Simulation summary

When cadmium antimonide (CdSb) (P4/mmm, tetragonal) (constrained to the InSb lattice) is calculated with r2SCAN (remark: doubtful), the Fermi-surface average of v$_F$ is 9.992 10⁵ m/s.